Calculated properties

Within PBEsol, Hf2GeSiO8 (P2/m) (fixed Hf2SnSiO8 cell) is found to have a calculated direct gap Eg,dir of 1.415 eV.

Within HSE06, Rb6O2ClBr (Cmmm) is found to have a calculated direct gap Eg,dir of 1.736 eV.

Within HSE12s, AuLi3S2 (R32) is found to have a calculated direct gap Eg,dir of 4.215 eV and a reciprocal of the direction-averaged inverse hole effective mass of 2.597 m_e.

Within PBEsol, SnHgLi2S2Se2 (Fmm2) is found to have a calculated direct gap Eg,dir of 0.923 eV.

Sn2TiPbO6 (P4mm) was studied in r2SCAN, where its calculated direct gap Eg,dir equals 2.361 eV.

InAuS2 (P42/m) ((001)-plane biaxial strain: +1%) was studied in HSE06, where its calculated direct gap Eg,dir equals 4.203 eV and its reciprocal of the direction-averaged inverse hole effective mass equals 1.450 m_e.

Ag2GeSiTe4 (Fmm2) ([001] axis strained uniaxially by +2%) was studied in r2SCAN, where its calculated direct gap Eg,dir equals 0.246 eV.

Within N12-SX, Al3In3As2Sb4 (P3m1) is found to have a calculated direct gap Eg,dir of 0.299 eV and a reciprocal of the direction-averaged inverse hole effective mass of 0.171 m_e.

Within HSE06, Pb6STe5 (C2/m) ((010)-plane biaxial strain: -1%) is found to have a calculated direct gap Eg,dir of 1.095 eV.

Within GW (G0W0@r²SCAN), VNb3O8F4 (Pmm2) is found to have a calculated direct gap Eg,dir of 3.387 eV.

Within SCAN, SrCaCu2As2 (P-3m1) (remark: doubtful: the gap is so narrow that the bands may be crossed or inverted) is found to have a calculated direct gap Eg,dir of 0.550 eV.

Within HSE06, α-SnSe is found to have a calculated direct gap Eg,dir of 1.410 eV. When it is measured, the smallest direct gap is 1.2 eV (orthorhombic, 300 K).

AlAgSiO4 (I-4) was studied in WC, where its calculated direct gap Eg,dir equals 2.557 eV.

C30H12S4 (P-1) was studied in PBE0, where its calculated direct gap Eg,dir equals 2.103 eV.

Within PBEsol, HfSrF6 (R-3) is found to have a calculated direct gap Eg,dir of 7.351 eV.

Within HSE06, In2PAs (Pm) (+2.4% biaxial strain in the (001) plane) is found to have a calculated direct gap Eg,dir of 0.570 eV.